| Compound | Symmetry | Functional | Volume [Å³ per atom] |
|---|---|---|---|
| Y2PoTe | P4/mmm | rev-vdW-DF2 | 30.4 |
| Co3Si2 | P-3m1 | DFT (PBEsol) | 11.2 |